DFT results

1. NbPO5 in P4/nmm, neutral P vacancy, 28-atom cell: SCAN total spin magnetic moment of the cell 5 μ_B, highest spin magnetic moment among all atomic sites 0.745 μ_B
2. Pb7S6Se in C2/m, (100) surface, 8.6 Å film: r2SCAN+rVV10 conduction band minimum below the vacuum level 3.9 eV
3. tetragonal ordered Hf0.5Zr0.5SiO4 in I-4, No. 82, gallium on the silicon site (site 1 of 2), substituted fraction x = 1/4: PBE highest spin magnetic moment among all atomic sites 0.095 μ_B
4. rhombohedral Ca2NCl in R-3m, No. 166, (11-20) facet, 10.9 Å slab: PBE (remark: doubtful: it includes the strain energy of another functional's geometry) E_surf 0.9 J m⁻²
5. tetragonal TiTaNbC3 in I4mm, No. 107, (110) facet, 4.4 Å slab: LDA (remark: doubtful: it includes the strain energy of another functional's geometry) E_surf 2.3 J m⁻²
6. Hf2CoCu in P4/mmm, neutral Hf vacancy, 32-atom cell, from the pure elements: r2SCAN (remark: doubtful: it includes the strain energy of another functional's geometry) defect formation enthalpy ΔH_f 1.8 eV
7. monoclinic ordered Cd0.4Zn0.6S0.8Se0.2 in Cm, No. 8: PBE cell parameter a 6.927 Å, length of lattice vector b 3.999 Å, c-axis lattice parameter 16.79 Å
8. zinc-blende GaN in F-43m, No. 216: HSE06@PBE calculated energy band gap 3.0 eV; vs lab value: band gap = 3.3 eV (zincblende, direct)
9. orthorhombic ordered GaP0.5As0.5 in Pmn21, No. 31, (100) facet, 5.9 Å slab: MACE-MPA-0 (machine-learned potential) E_surf 0.7 J m⁻²
10. orthorhombic NbWCSi in Pmm2, No. 25: PBEsol DOS within ~0.4 eV of E_F 0.438 states/eV per atom, modulus of rigidity (Hill average) 93.17 GPa, isotropic Young's modulus in the Voigt–Reuss–Hill (VRH) scheme 247.3 GPa, Voigt-Reuss-Hill Poisson ratio ν_VRH 0.327
11. BaFe2PAs in I4mm, (100) surface, 7.8 Å film: RPBE (remark: doubtful: it includes the strain energy of another functional's geometry) E_surf 1.3 J m⁻²
12. tetragonal YInN2 in I41/amd, No. 141, (001) facet, 9.4 Å slab: PBE E_surf 1.0 J m⁻²
13. zinc-blende AlAs in F-43m, (110) surface, 6.1 Å film: SevenNet-0 (machine-learned potential) E_surf 0.6 J m⁻²
14. monoclinic ordered InSe0.5S0.5 in Cm, No. 8, atomically thin sheet, 2-layer stack: vdW-DF-cx calculated energy band gap 1.2 eV
15. Mg2SnGeO6 in R3, neutral Mg vacancy (site 1 of 2), 40-atom cell: PBE calculated max. energy gap near E_F 2.815 eV, calculated energy separation between the highest filled and lowest empty states 0.030 eV
16. epsilon-GaTe, atomically thin sheet, 2-layer stack: r2SCAN+D3(BJ) mean nearest-neighbour distance 2.546 Å, geometric thickness (center to center of the outermost atoms) 13.48 Å, mean interlayer distance 8.534 Å
17. orthorhombic WTiIr2O8 in Immm, No. 71: PBEsol compression modulus 275 GPa
18. trigonal ordered Ga0.5Al0.5N in P3m1, No. 156, (11-20) facet, 7.9 Å slab: PBE+D3 ionization potential 5.7 eV
19. Mg2SSe in P3m1, (11-20) surface, 10.4 Å film: PW91 conduction band minimum below the vacuum level 3.3 eV
20. Si3Sn in P-4m2, neutral Si-on-Sn antisite, under +1.6% of biaxial strain in the (001) plane, 32-atom cell: PBE mean radial displacement of the defect's first coordination shell (positive outward) -0.180 Å, largest displacement magnitude among host-lattice atoms 0.180 Å
21. triclinic LaBN2 in P-1, No. 2, oxygen on the nitrogen site (site 5 of 6), substituted fraction x = 1/12: PBEsol ΔE_sub -2.2 eV
22. monoclinic CrPd3Co2O6 in C2/m, No. 12, (010) facet, 8.5 Å slab: PBEsol magnetization M 0.4 μ_B/atom
23. monoclinic Hf2TiSnO8 in P2, No. 3: r2SCAN (remark: doubtful: it includes the strain energy of another functional's geometry) enthalpy of formation -3.2 eV per atom
24. orthorhombic AlBN2 in Pmc21, No. 26, (010) facet, 5.0 Å slab: r2SCAN E_surf 1.8 J m⁻²
25. rhombohedral CrGaO3 in R3c, No. 161: LAK calculated max. energy gap near E_F 2.803 eV, calculated energy separation between the highest filled and lowest empty states 2.803 eV
26. monoclinic Ir2AgCu2Al5 in Cm, No. 8, neutral vacant aluminum site (next to 2 Ag, 2 Al, 3 Cu and 3 Ir), 30-atom supercell: PBE DOS within ~0.4 eV of E_F 0.388 states/eV per atom
27. tetragonal ordered Hf0.5Zr0.5Se2 in I-4m2, No. 119, neutral vacant hafnium site, 30-atom supercell: TPSS calculated max. energy gap near E_F 0.245 eV, calculated energy separation between the highest filled and lowest empty states 0.000 eV
28. orthorhombic AlOCl in Pmmn, No. 59, atomically thin sheet, 1 ML: HSE06@PBE ionization potential 8.9 eV
29. trigonal ordered SnS1.5Se0.5 in P3m1, No. 156, neutral vacant sulfur site (site 5 of 6), vs. pure elements, 36 atoms/cell: revTPSS (remark: doubtful: it includes the strain energy of another functional's geometry) defect formation enthalpy ΔH_f 1.3 eV
30. orthorhombic BaH2: r2SCAN calculated energy band gap 3.3 eV
31. AgBP2S6 in C2: rVV10 direction-averaged hole mass m_h (harmonic mean) 0.901 m_e, modulus of rigidity (Hill average) 10.20 GPa, isotropic Young's modulus in the Voigt–Reuss–Hill (VRH) scheme 26.94 GPa, Voigt-Reuss-Hill Poisson ratio ν_VRH 0.321
32. orthorhombic Sb2Se3 in Pnma, No. 62, atomically thin sheet, 1 ML: PET-MAD-S 1.6+D3(BJ) (machine-learned potential) cleavage energy E_cl 0.4 J m⁻²